Simulation summary

[AM05] AlIn2Sc3 (space group P4/mmm): electronic density of states near the Fermi level (within about 0.2 eV) = 0.867 states/eV per atom
[HISS] PdCeSb (space group P63/mmc): electronic density of states near the Fermi level (within about 0.2 eV) = 0.237 states/eV per atom, spin polarization near EF = 54.13 %, largest atomic spin magnetic moment = 1.013 Bohr magnetons; vs observed: PdCeSb (phase not stated): ordered moment 0.9 μB (for Ce, low temperature)
[optB88-vdW] ScAgPdIn (space group F-43m): electronic density of states near the Fermi level (within about 0.2 eV) = 0.587 states/eV per atom, average electron speed at the Fermi level = 5.146 10⁵ m/s
[PBEsol] Sn2LaBaGe2 (space group P-3m1): electronic density of states near the Fermi level (within about 0.2 eV) = 0.497 states/eV per atom, C11 = 62.14 GPa, C12 = 66.96 GPa, C13 = 34.91 GPa, C33 = 59.64 GPa, C44 = 34.57 GPa
[LDA] InRh2Co (space group Fm-3m): electronic density of states near the Fermi level (within about 0.2 eV) = 1.551 states/eV per atom, average electron speed at the Fermi level = 1.370 10⁵ m/s, spin polarization near EF = -86.69 %, largest atomic spin magnetic moment = 1.891 Bohr magnetons
[HSE03] WTaSi2 (space group Amm2): electronic density of states near the Fermi level (within about 0.2 eV) = 0.422 states/eV per atom, average electron speed at the Fermi level = 4.285 10⁵ m/s
[HSE06] Nb2VZrN4 (space group P3m1), lattice fixed to that of ZrTaNb2N4: electronic density of states near the Fermi level (within about 0.2 eV) = 0.190 states/eV per atom
[MS1] Pt3SSe2Te3 (space group P3m1): electronic density of states near the Fermi level (within about 0.2 eV) = 0.290 states/eV per atom
[WC] VAu3Cu2 (space group P4/mmm), on the lattice of VPd3Cu2: electronic density of states near the Fermi level (within about 0.2 eV) = 0.597 states/eV per atom
[PBEsol] AuNiIn (space group F-43m): electronic density of states near the Fermi level (within about 0.2 eV) = 0.662 states/eV per atom, average electron speed at the Fermi level = 6.363 10⁵ m/s, C11 = 103.0 GPa, C12 = 117.8 GPa, C44 = -12.83 GPa
[PBEsol] TiTaN2 (space group Pmn21), lattice fixed to that of TaWN2: electronic density of states near the Fermi level (within about 0.2 eV) = 0.636 states/eV per atom
[r2SCAN-L] AlTi3C (space group Pm-3m): electronic density of states near the Fermi level (within about 0.2 eV) = 0.596 states/eV per atom
[HSE03] Mo3W2Ta4 (space group P-3m1): electronic density of states near the Fermi level (within about 0.2 eV) = 0.573 states/eV per atom
[HSE06+D3(BJ)] 1T-TaSe2 (space group P-3m1), +1.6% [11-20] uniaxial strain, lateral dimensions fixed: electronic density of states near the Fermi level (within about 0.2 eV) = 0.398 states/eV per atom, average electron speed at the Fermi level = 6.737 10⁵ m/s, strain energy per atom = 2.830 meV/atom, σ_uniaxial (tensile > 0) = 2.759 GPa
[LDA] Pd3Ru (space group Pm-3m): electronic density of states near the Fermi level (within about 0.2 eV) = 1.486 states/eV per atom, average electron speed at the Fermi level = 3.413 10⁵ m/s, G_VRH = 103.9 GPa, Young's modulus (Voigt–Reuss–Hill average) = 275.0 GPa, C11 = 346.8 GPa, C12 = 216.1 GPa
[LDA] NiVBaAs2 (space group I-4m2), lattice fixed to that of BaVNiP2: electronic density of states near the Fermi level (within about 0.2 eV) = 0.585 states/eV per atom, spin polarization near EF = 55.61 %, largest atomic spin magnetic moment = 0.931 Bohr magnetons